DFT results

NiCl2 adsorbed on Si-terminated NiSi2(111) precovered with 15.6 Si per nm², 1.15 nm² cell; rev-vdW-DF2 (remark: an adsorbed state may be short-lived; it may split as it lands); d(Ni_ads–Si_surf), shortest: 2.13 Å; d(Cl_ads–Si_surf), shortest: 2.23 Å; d_Ni–Cl of the adsorbed species: 2.41 Å